DFT results

Formula, Case, Theory, Remark, Result
C segregant at the Ti-terminated Rh(111)/TiN(111) coincidence interface, "Γ = 1/1.00 atoms/nm², 16:13 interface supercell, twisted by 13.9°, TiN lattice strained -0.4% and -0.4%", RPBE, "not checked against measurements; an idealized interface, with no sites tried inside the TiN", energy change on moving the solute from an interstitial site in bulk Rh to the most stable segregation site -0.70 eV
C at the fcc Rh Σ5 (310)[001] symmetric tilt GB, one solute per 0.91 nm² of boundary area, r²SCAN, this method missed its lab check, energy change on moving the solute from an interstitial site in bulk Rh to the most stable segregation site -0.87 eV
B at the coincidence-lattice interface between Rh(111) and Si-terminated 3C-SiC(111), "most stable interstitial configuration, interfacial area of 0.75 nm² per solute, 4:3 surface-cell matching, rotated 30°, strains of 0.7% and 0.7% applied to SiC", r²SCAN, "not checked against measurements; an idealized interface, with no sites tried inside the SiC", "solute binding energy relative to an interstitial site in bulk Rh, negative if bound -0.31 eV"